Simulation summary

r2SCAN+SOC predicts that monoclinic Na₄Sr₂GeP₄ (Cc, no. 9) has a spin-orbit-induced spin splitting in the valence band of 0.00 meV, a coefficient α of the SOC-induced valence-band spin splitting of 0.07 eV Å and a conduction-band spin splitting of 0.00 meV.
r²SCAN predicts that monoclinic K₂PbCdF₆ (P2₁/c, no. 14) has a NN Cd–F separation of 2.23 Å, a NN Pb–F separation of 2.43 Å and a NN K–F separation of 2.63 Å.
r2SCAN+rVV10 gives Cs6AuH4 (Cmcm) an avg. Bader vol. (Cs) of 43.2 Å3, an avg. Bader vol. (Au) of 49.6 Å3 and an avg. Bader vol. (H) of 19.5 Å3.
r²SCAN predicts that orthorhombic Rh₅Al₂Si (Pbam, no. 55) has an average volume per atom of 13.3 Å^3/atom.
r²SCAN predicts that orthorhombic Sr₃B₂N₄ (Immm, no. 71) has a m*_h,b of 0.60 m_0, a hole effective mass along [001] of 1.9 m_0 and an a-axis hole effective mass of 2.2 m_0.
r²SCAN predicts that tetragonal TlCuMnSe₂ (I-4m2, no. 119) has an average volume per atom of 22.9 Å^3/atom.
r²SCAN predicts that trigonal LaYZn₂Ga₂ (P-3m1, no. 164) has a (ρλ)_max (worst transport axis) of 34.0 ×10⁻¹⁶ Ω m².
r²SCAN predicts that hexagonal Hf₂PtAl₃ (P6₃/mmc, no. 194) has an avg. Bader vol. (Hf) of 16.2 Å3, an avg. Bader vol. (Pt) of 31.6 Å3 and an avg. Bader vol. (Al) of 12.2 Å3.
r²SCAN predicts that monoclinic Pr₃Si₂O₇Cl₃ (P2₁, no. 4) has an avg. Bader vol. (Pr) of 17.6 Å3, an avg. Bader vol. (Si) of 2.8 Å3, an avg. Bader vol. (O) of 14.9 Å3 and an avg. Bader vol. (Cl) of 26.1 Å3.
HSE predicts that Cs3IBr2 (P-3m1) has a computed bandgap of 4.97 eV.
r²SCAN predicts that Ta4MnFe3 (P4/mmm) has an average QTAIM charge of Ta of 0.81 e, an average QTAIM charge of Mn of -0.73 e and an average QTAIM charge of Fe of -0.84 e.
r2SCAN+rVV10 gives triclinic AuSe₆Br₂ (P-1, no. 2) a hole effective mass at 7° from [10−1] of 0.80 m_0, a hole effective mass at 22° from [1−11] of 2.6 m_0 and a hole effective mass at 21° from [110] of 9.4 m_0.
r2SCAN+rVV10 predicts that C22H30N4O6 (P-1) has an elastic stiffness constant C44 of 5.0 GPa, an elastic stiffness constant C55 of 9.2 GPa, an elastic stiffness constant C66 of 6.9 GPa, an elastic stiffness constant C14 of 1.6 GPa, an elastic stiffness constant C15 of -3.3 GPa and an elastic stiffness constant C16 of -2.8 GPa.
r²SCAN predicts that BaPdCuGe2 (I-4m2) has a zz component of the Ge electric-field-gradient tensor in its principal axis system of 9.72 ×10²¹ V/m², an EFG asymmetry parameter η at the Ge site of 0.04, an abs(C_Q) for Ge of 46.0 MHz and a Ge NQR frequency ν_NQR (highest line) of 7.67 MHz.
r2SCAN+rVV10 shifted to the HSE06 gap gives C12H11Cl3N3Ru (P-1) a static refractive index n(0) of 1.90, an optical dielectric constant of 3.61, a n(589 nm) of 1.98, a birefringence in the long-wavelength limit of 0.295, a birefringence at a wavelength of 589 nm of 0.265 and a lowest photon energy with direct absorption coefficient α_dir ≥ 1 μm⁻¹ of 2.05 eV.
r2SCAN+U gives orthorhombic NaFe₃O₅ (Pnnm, no. 58) a CBM effective mass of 3.60 m_0.
r²SCAN predicts that trigonal Hf₃PtCu₂ (P-3m1, no. 164) has a formation energy per atom of -0.44 eV per atom.
r2SCAN+rVV10 predicts that monoclinic RbMgScTe₃ (P2₁/m, no. 11) has an elastic stiffness constant C11 of 25.7 GPa, an elastic stiffness constant C12 of 14.4 GPa, an elastic stiffness constant C13 of 12.0 GPa, an elastic stiffness constant C22 of 56.2 GPa, an elastic stiffness constant C23 of 11.2 GPa and an elastic stiffness constant C33 of 43.5 GPa.
r²SCAN predicts that orthorhombic Hf₆ZnC₄ (Cmcm, no. 63) has a formation energy per atom of -0.88 eV per atom.
r2SCAN+rVV10 predicts that C26H36MnN2O14 (P-1) has a N 2p PDOS per atom integrated over occupied states of 3.3, an occupied N 2p band center relative to the valence band maximum of -4.81 eV, a H 1s PDOS per atom integrated over occupied states of 0.5, an occupied H 1s band center relative to the valence band maximum of -7.55 eV, a Mn 3d PDOS per atom integrated over occupied states of 5.2 and an occupied Mn 3d band center relative to the valence band maximum of -1.62 eV.
r²SCAN gives cubic NbFe₄Ir (F-43m, no. 216) a local magnetic moment on Nb of -0.62 μB, a local magnetic moment on Fe of 2.65 μB and a local magnetic moment on Ir of 0.64 μB.
r²SCAN predicts that alpha-AgSbS₂ (C2/c, no. 15) has a CBM effective mass of 0.71 m_0.
r²SCAN predicts that tetragonal CaY₃Se₄ (I4/mmm, no. 139) has an orbital-resolved DOS at E_F for Ca 3d (eV⁻¹ per Ca atom) of 0.24, an orbital-resolved DOS at E_F for Y 4d (eV⁻¹ per Y atom) of 0.78 and an orbital-resolved DOS at E_F for Se 4p (eV⁻¹ per Se atom) of 0.059.
r²SCAN predicts that triclinic Au₇Al₂Sn₂ (P-1, no. 2) has an elastic stiffness constant C11 of 130 GPa, an elastic stiffness constant C12 of 77.8 GPa, an elastic stiffness constant C13 of 76.4 GPa, an elastic stiffness constant C22 of 117 GPa, an elastic stiffness constant C23 of 87.6 GPa and an elastic stiffness constant C33 of 130 GPa.